Computed values

Task: estimate the r2SCAN+rVV10 result for Ca2Au2Sb [Immm].
Answer: formation energy -0.8 eV per atom

Task: estimate the r²SCAN result for La3Co3Ag [P63/m].
Answer: formation energy 0.0 eV per atom

Q: What does r2SCAN+U give for NiTeO2 [R-3m]?
A: The formation energy is -0.9 eV per atom.

Task: estimate the r2SCAN+rVV10 result for FrH2I [Pmmn].
Answer: formation energy -0.8 eV per atom

Task: estimate the r²SCAN result for Cu2RhTeO6 [P-1].
Answer: formation energy -0.8 eV per atom

Q: What does r²SCAN give for MgPt5Sb [P4/mmm]?
A: The formation energy is -0.5 eV per atom.

Task: estimate the r²SCAN result for TaNbWMn [P4mm].
Answer: formation energy 0.0 eV per atom

Task: estimate the r²SCAN result for WAlSi [I4mm].
Answer: formation energy -0.2 eV per atom